Q: What does B2GP-PLYP-D3(BJ)//ωB97X-D3(BJ) give for the splitting of a free MoFCl2 molecule into neutral MoFCl and Cl fragments (remark: not checked against measurements)?
A: The bond dissociation energy (BDE) at 0 K is 4.08 eV.

Q: What does r2SCAN-D4//ωB97X-D3(BJ) give for the gas-phase dissociation SnH2(NMe2)2 → SnH(NMe2)2 + H (remark: not checked against measurements)?
A: The bond dissociation energy (BDE) at 0 K is 2.69 eV.

Q: What does r2SCAN-D4//ωB97X-D3(BJ) give for the gas-phase dissociation GeH3(NCO) → GeH3 + NCO (remark: not checked against measurements)?
A: The bond dissociation energy (BDE) at 0 K is 3.99 eV.

Task: estimate the ωB97M-V//ωB97X-D3(BJ) result for the gas-phase dissociation NiOF → NiF + O (remark: not checked against measurements; unsure, as CCSD(T) disagrees).
Answer: bond dissociation energy (BDE) at 0 K 3.67 eV

Task: estimate the r2SCAN-D4//ωB97X-D3(BJ) result for the gas-phase dissociation AlMe2(OiPr) → AlMe(OiPr) + CH3 (remark: not checked against measurements).
Answer: bond dissociation energy (BDE) at 0 K 3.24 eV

Task: estimate the r2SCAN-D4//ωB97X-D3(BJ) result for the gas-phase dissociation [NbF5]2 → NbF5 + NbF5 (remark: not checked against measurements).
Answer: bond dissociation energy (BDE) at 0 K 0.94 eV

Q: What does r2SCAN-D4//ωB97X-D3(BJ) give for the splitting of a free AsCl3 molecule into neutral AsCl2 and Cl fragments (remark: not checked against measurements)?
A: The bond dissociation energy (BDE) at 0 K is 3.17 eV.

Task: estimate the ωB97M-V//ωB97X-D3(BJ) result for the splitting of a free WH4 molecule into neutral WH3 and H fragments (remark: not checked against measurements).
Answer: bond dissociation energy (BDE) at 0 K 2.95 eV